[DFT-r2SCAN] ZnSi2O5 (Cccm, No. 66): magnetic moment per atom = 0.00 Bohr magnetons per atom
[DFT-r2SCAN] Ti3VMn2C (F-43m): magnetic moment per atom = 0.38 Bohr magnetons per atom
[r²SCAN+U+rVV10] TiCF7 (P1, No. 1): magnetic moment per atom = 0.00 Bohr magnetons per atom
[r²SCAN+U+rVV10] BiNi3O6 (R-3): magnetic moment per atom = 0.10 Bohr magnetons per atom
[r²SCAN+rVV10] AlSn2Bi (Pmn21): magnetic moment per atom = 0.00 Bohr magnetons per atom
[r²SCAN+rVV10] AuNbSbTe4 (P3): magnetic moment per atom = 0.00 Bohr magnetons per atom
[r²SCAN+U] Mn4O3(SO4) (P1, No. 1): magnetic moment per atom = 0.00 Bohr magnetons per atom
[DFT-r2SCAN] HgNiO3 (R-3): magnetic moment per atom = 0.00 Bohr magnetons per atom
[DFT-r2SCAN] Mn2Al5 (P6_3/mmc, No. 194): magnetic moment per atom = 0.00 Bohr magnetons per atom
[DFT-r2SCAN] Zn2AuInO4 (R3m, No. 160): magnetic moment per atom = 0.00 Bohr magnetons per atom
[r²SCAN+rVV10] SnNb2O7 (Cc): magnetic moment per atom = 0.00 Bohr magnetons per atom
[DFT-r2SCAN] Rh3Sn (Pmmn, No. 59): magnetic moment per atom = 0.00 Bohr magnetons per atom
[r²SCAN+rVV10] Ba4As2Te (Cc, No. 9): magnetic moment per atom = 0.00 Bohr magnetons per atom
[DFT-r2SCAN] TiCr2 (Fd-3m): magnetic moment per atom = 0.00 Bohr magnetons per atom
[DFT-r2SCAN] Hf2Ta4Co6Si (R-3m, No. 166): magnetic moment per atom = 0.00 Bohr magnetons per atom
[DFT-r2SCAN] Zr2Mn5Sn3 (Pmn21): magnetic moment per atom = 0.00 Bohr magnetons per atom
[DFT-r2SCAN] CaMn2Si2 (I4/mmm): magnetic moment per atom = 0.00 Bohr magnetons per atom
[r²SCAN+rVV10] rock-salt BaTe: magnetic moment per atom = 0.00 Bohr magnetons per atom
[DFT-HSE06] Ba2Mn2Zn2As2Te3 (I-4m2): magnetic moment per atom = 0.00 Bohr magnetons per atom
[DFT-r2SCAN] Ta3O4N (P-6c2, No. 188): magnetic moment per atom = 0.00 Bohr magnetons per atom
[r²SCAN+rVV10] WAsO4 (P3, No. 143): magnetic moment per atom = 0.00 Bohr magnetons per atom
[DFT-r2SCAN] Lu2Zn2O5 (P21/c): magnetic moment per atom = 0.00 Bohr magnetons per atom
[r²SCAN+rVV10] Bi2GeSe5 (Pnma): magnetic moment per atom = 0.00 Bohr magnetons per atom
[r²SCAN+rVV10] Cu3In2Sb4 (C2/m, No. 12): magnetic moment per atom = 0.00 Bohr magnetons per atom